Compound, Space group, Case, Functional, Remark, Result
"COOH_ad → CO2_ad + H_ad on TiSi2(021) (C49 phase, Si termination, axes b > c > a)", -, -, optB88-vdW//rev-vdW-DF2, not checked against measurements, ΔE of reaction with adsorbates at infinite separation -0.19 eV
surface reaction Mo(NH3)F4(ads) → Mo(NH2)(HF)F3(ads) on Mo/N-terminated β-Mo2N(001), -, -, harmonic transition-state theory on RPBE//rev-vdW-DF2, -, "log10(kf/s⁻¹) at 200 °C 0.8; log10(kf/s⁻¹) at 300 °C 2.7; log10(kf/s⁻¹) at 400 °C 4.1; log10(k_−1/s⁻¹), reverse step, T = 300 °C 9.8"
underdense amorphous InGaZnO4 of density 5.53 g/cm³, -, "O atom (bonded to 2 Ga and 1 Zn; 2.55 Å from the defect) at an O vacancy (charge +2; the missing O was bonded to 1 Ga and 2 Zn; nearest metals Zn at 2.3 Å, Ga at 2.3 Å, Ga at 3.0 Å, Zn at 3.2 Å and Ga at 3.8 Å)", HSE06 on r2SCAN geometries, "such values missed their lab check; a learned potential made the glass; includes a lasting rearrangement of the glass; the sign means little, as η is near 1", ¹⁷O quadrupole coupling constant (C_Q) 4.67 MHz
bixbyite In2O3, Ia-3, "N on O's site, in its lowest form at each charge", DD-r2SCAN, the supercell may bias an open shell's anisotropy; not checked against measurements, "biaxial strain coefficient of the defect formation energy ((001) plane, tensile positive), lowest value over all orientations, charge state 0 -50 meV/%; largest (most positive or least negative) strain derivative of the formation energy among defect orientations, (001) biaxial tension, q = 0 -6 meV/%; dE_f/dε for uniaxial stress ∥ [110] (ε > 0 in tension, q = 0, min. over orientations) -33 meV/%; rate of change of the formation energy with uniaxial-stress tensile strain along [110], q = 0, highest value over orientations 3 meV/%"
polar dissociation of an isolated XeF3 molecule to XeF2⁺ and F⁻ by electron impact, -, -, r2SCAN-D4//ωB97X-D3(BJ), not checked against measurements, thermochemical threshold at 0 K 9.27 eV
gas-phase dissociative ionization e⁻ + Hdmap → (CH3)2NCH2CHCH3⁺ (rearranged) + OH + 2 e⁻, -, parent molecule: 1-dimethylamino-2-propanol, r2SCAN-D4//ωB97X-D3(BJ), -, thermochemical threshold at 0 K 8.77 eV
an O vacancy in amorphous In-Zn oxide (In:Zn = 1:5), -, "150-atom sample no. 6, Fermi level at the conduction band minimum, against ½O2", HSE06 (relaxed in HSE06), a learned potential made the glass; not checked against measurements; corrected for the glass's own relaxation, formation energy at the most stable site in charge state +2 1.96 eV; formation energy at the most stable site in charge state 0 2.44 eV
amorphous indium-zinc oxide (1:1 In:Zn), -, "O atom (neighbours Zn at 2.01 Å (which has 4 O), In at 2.07 Å (4 O), In at 2.20 Å (6 O); 2.69 Å from the defect) at an O vacancy (charge +2; the missing O was bonded to 2 In and 2 Zn; nearest metals Zn at 2.1 Å, In at 2.3 Å, In at 2.5 Å, Zn at 3.0 Å and Zn at 3.1 Å), 1 eV broadening, energy scale calibrated to ZnO's measured peak", r2SCAN with a full core hole, such values missed their lab check; a learned potential made the glass, photon energy at which the O K-edge absorption cross section first reaches 0.25 Mb 531.13 eV; centroid energy of the O K-edge absorption spectrum between 528 and 548 eV 538.06 eV; energy position of peak 1 of 4 in the O K-edge X-ray absorption near-edge structure 533.0 eV; O K-edge absorption peak energy (2nd of 4 peaks) 536.6 eV; O K-edge photoabsorption peak location (no. 3 of 4) 537.9 eV; 4th peak energy in O K-XANES (of 4 peaks) 543.1 eV
beta-Si3N4, P63/m, "C on Si's site, with the pure elements as reservoirs", r2SCAN with HSE06 band edges, not checked against measurements, midgap formation energy 5.97 eV; preferred defect charge q with the electron chemical potential at mid-gap 0.00 e
Sb substituting for one Co atom at a depth of 4.1 Å in Al/Co-terminated CoAl(110), -, -, BEEF-vdW on rescaled rev-vdW-DF2 geometries, the same calculation in rev-vdW-DF2 missed its lab check on pure metals, formation energy of substitutional Sb on the Co site relative to SbH3(g) − 3/2 H2(g) and ferromagnetic Co(s) 3.17 eV
"ZrO2:Ti (Pca2₁, Ti on 9.38% of cation sites)", -, "stress-free, one quasi-random Zr29Ti3O64 cell", DFT-LDA, not checked against measurements, lattice constant a 5.198 Å; lattice constant b 4.983 Å; unit-cell parameter c 5.008 Å
the reaction HF* + O* → OH* + F* on Mo(321), -, -, r2SCAN+rVV10//rev-vdW-DF2, not checked against measurements, ΔE of reaction with adsorbates at infinite separation -1.51 eV
aqueous-phase Si–N bond cleavage by H2O in the silicon nitride model cluster Si(NH2)3-NHSi(NH2)3, -, "3 further explicit waters, in pure water, associative path", ωB97M-V/C-PCM//B3LYP-D4, this method missed its lab check; the change with temperature is unreliable; ωB97M-V's Si-N barriers are far below those from measured etch rates, log10 of the Eyring rate constant per bond (s⁻¹) in pure water at 80 °C 0.1; log10 of the Eyring rate constant per bond (s⁻¹) in pure water at 160 °C 0.8
pair of (110)-oriented C11b MoSi2 crystals joined through 7 atomic (111) planes of B1-structure TaN with Ta termination, -, "listed from the bottom up, matched at 3:7:3 surface cells, strained by up to 3.3%, each crystal's close-packed rows turned from the last one's by 19° then 19°", LAK + Landauer transport, "the same calculation in r2SCAN missed its lab check on sharp joins of pure metals; an idealized interface; sensitive to the cell, as the crystal has few channels; a lower structure may exist", Sharvin-corrected specific resistance 14.6 fΩ m²; R̄ 61.0 %; Landauer conductance divided by cross-sectional area 0.04175 ×10¹⁵ S/m²
the gas-phase reaction Al(Me-amd)(CH3)2 → AlH(CH3)2 + CH3NC(CH3)NCH2, -, "Me-amd: N,N'-dimethylacetamidinate", ωB97M-V//PBE0-D3(BJ), this method missed its lab check, molar reaction enthalpy at 298 K 315.8 kJ mol⁻¹
Cl at the Σ17 (410)[001] symmetric tilt grain boundary in fcc Cu, -, "substituting for Cu, 1.26 solute atoms per nm²", r2SCAN + Landauer transport, this method missed its lab check on pure metals' clean boundaries; may not be converged, segregation-induced change in GB specific resistance 0.177 fΩ m²; Sharvin-corrected specific resistance 0.306 fΩ m²; R̄ 25.8 %; Landauer conductance divided by cross-sectional area 0.8424 ×10¹⁵ S/m²